Q: What does DFT (r2SCAN) give for the (010) surface of orthorhombic Mo₂Nb₂O₁₁ (space group #31)?
A: The surface energy per unit area is 0.51 J/m2.

Task: estimate the DFT (r2SCAN) result for the (112̄0) surface of rhombohedral GaFe₆ (space group #166).
Answer: surface energy per unit area 2.25 J/m2

Q: What does r²SCAN+rVV10 give for the (101) surface of orthorhombic InY₃S (space group #62)?
A: The surface energy per unit area is 1.21 J/m2.

Q: What does DFT (r2SCAN) give for the (010) surface of orthorhombic Ti₂LaBaO₅N (space group #26)?
A: The surface energy per unit area is 1.21 J/m2.

Q: What does DFT (r2SCAN) give for the (0001) surface of Zr16ZnAl3C13S7 (space group P3m1)?
A: The surface energy per unit area is 0.04 J/m2.

Q: What does r²SCAN+rVV10 give for the (100) surface of Os2As2TeSe (space group P21)?
A: The surface energy per unit area is 0.74 J/m2.

Q: What does DFT (r2SCAN) give for the (10-10) surface of MgZrAs2 (space group P63mc)?
A: The surface energy per unit area is 0.91 J/m2.

Q: What does r²SCAN+rVV10 give for the (110) surface of orthorhombic AlBe₂SbTe₂ (space group #36)?
A: The surface energy per unit area is 0.55 J/m2.

Q: What does r²SCAN+rVV10 give for the (102) surface of tetragonal Cs₂SH₂Se (space group #84)?
A: The surface energy per unit area is 0.31 J/m2.

Q: What does DFT (r2SCAN) give for the (103) surface of tetragonal Al₄MgSiAs₆ (space group #113)?
A: The surface energy per unit area is 0.81 J/m2.

Task: estimate the DFT (r2SCAN) result for the (101) surface of tetragonal Pt₃Ge (space group #140).
Answer: surface energy per unit area 1.33 J/m2

Task: estimate the DFT (r2SCAN) result for the (010) surface of orthorhombic Cu₃La (space group #63).
Answer: surface energy per unit area 0.65 J/m2

Q: What does DFT (r2SCAN) give for the (011) surface of Pd3Ge (space group Pnma)?
A: The surface energy per unit area is 1.37 J/m2.

Task: estimate the DFT (r2SCAN) result for the (170) surface of orthorhombic Mg₅O₄Te (space group #63) (remark: perhaps lowered by a distortion).
Answer: surface energy per unit area 0.59 J/m2

Q: What does DFT (r2SCAN) give for the (101̄0) surface of hexagonal Al₂SiB₂ (space group #185) (remark: may be polar)?
A: The surface energy per unit area is 1.80 J/m2.

Task: estimate the r²SCAN+rVV10 result for the (102̄) surface of monoclinic SbTe₅ (space group #10) (remark: perhaps lowered by a distortion).
Answer: surface energy per unit area 0.30 J/m2

Task: estimate the r²SCAN+rVV10 result for the (021) surface of orthorhombic Cu₂KBS₃ (space group #62) (remark: perhaps lowered by a distortion).
Answer: surface energy per unit area 0.40 J/m2

Task: estimate the DFT (r2SCAN) result for the (211) surface of tetragonal Zn₂PtTa₅ (space group #115).
Answer: surface energy per unit area 2.27 J/m2

Q: What does r²SCAN+rVV10 give for the (010) surface of orthorhombic CdMg₃S₄ (space group #31)?
A: The surface energy per unit area is 0.65 J/m2.

Task: estimate the DFT (r2SCAN) result for the (201) surface of V4Mo3Tc (space group Pmmm).
Answer: surface energy per unit area 2.91 J/m2

Task: estimate the DFT (r2SCAN) result for the (11̄3) surface of triclinic Nb₂AlLi₇O₁₀ (space group #2).
Answer: surface energy per unit area 0.92 J/m2

Q: What does DFT (r2SCAN) give for the (100) surface of orthorhombic Mo₂Nb₃RbO₁₄ (space group #44)?
A: The surface energy per unit area is 0.62 J/m2.

Task: estimate the DFT (r2SCAN) result for the (100) surface of chalcopyrite zinc germanium arsenide (space group #122).
Answer: surface energy per unit area 0.80 J/m2

Q: What does DFT (r2SCAN) give for the (100) surface of orthorhombic Pd₇Mn₆Ge₅ (space group #44)?
A: The surface energy per unit area is 1.30 J/m2.